Nb2W2CN3 (P3m1); PBEsol; elastic constant C33 795.6 GPa; elastic constant C44 267.3 GPa; Poisson's ratio (Hill average) 0.223; longitudinal speed of sound in a polycrystal 7.526 km/s; transverse speed of sound in a polycrystal 4.492 km/s; elastic Debye temperature 678.5 K
MoMgO4 (C2/c); HISS (remark: doubtful); mean electron mass 4.61 electron masses
Al2PtRh (I4/mmm); PBEsol (remark: without LO-TO splitting); top optical phonon 340 cm⁻¹
Nb4CN3 (Pm); LDA; density of states within about 0.2 eV of the Fermi level 0.437 states/eV per atom
antiperovskite Mg3NAs (Pm-3m); AFQMC; cohesive energy 3.400 eV/atom
ReRbCl6 (R-3), -0.5% biaxial strain in the (10-10) plane; SevenNet-0 (machine-learned potential) (remark: without LO-TO splitting); top optical phonon 329 cm⁻¹
Al3GaN4 (R3m); r2SCAN; volume 10.7 Å³ per atom
Pd10ZnCd (C2/m); PBEsol; density of states within about 0.4 eV of the Fermi level 1.140 states/eV per atom; shear modulus (Hill average) 55.36 GPa; Young's modulus (Hill average) 151.1 GPa; Poisson's ratio (Hill average) 0.364; longitudinal speed of sound in a polycrystal 4.715 km/s; transverse speed of sound in a polycrystal 2.178 km/s
1T-VSe2 (P-3m1), +1.6% biaxial strain in the (0001) plane; LDA; density of states within about 0.2 eV of the Fermi level 0.787 states/eV per atom; mean Fermi velocity 2.553 10⁵ m/s; spin polarisation near the Fermi level 1.32 %; largest spin moment on one atom 0.491 μB; energy relative to the unstrained cell 4.277 meV/atom; mean in-plane stress, positive in tension 2.363 GPa
Ti2NiAu (P4mm); HSE06 (remark: doubtful: it includes the strain energy of another functional's geometry); energy of formation -0.35 eV per atom
HgMn3Te4 (P1), -3% uniaxial strain along [010]; r2SCAN; net moment 0.00 μB per atom
Ga3Al2N5 (Imm2); r2SCAN (remark: without LO-TO splitting); top optical phonon 766 cm⁻¹